{"formula": "ordered Hf0.5Zr0.5O2", "sg": "Pc", "case": "Y-F pair (YHf–FO), polar orthorhombic phase, Hf and Zr in alternate (001) planes, charge -1, spin 1/2, on the O site with 1 Hf and 2 Zr at a mean 2.11 Å, about C1 symmetry, nucleus: Zr with 6 O at 2.11 to 2.39 Å and 1 F at 2.18 Å, with the most spin", "xc": "DD-PBE0 on HSE06 geometries", "remark": "hardly checked against measurements for such a metal; this charge is never the stable one; the orbital term is left out, and may be large; the isotropic part lacks core polarization", "Zr-91 spin-dipolar hyperfine constant A_dip (A∥ = A_iso + 2A_dip) [MHz]": -13.1}